First-principles data

Sn3Ge2CPb2 (space group R3m) / HSE06 hybrid DFT (remark: doubtful: the cell and its end members may not have kept one structure) / Sn$_3$Ge$_3$Pb$_2$–Sn$_3$C$_3$Pb$_2$ mixing energy (R3m endmembers as reference): 156.3 meV/atom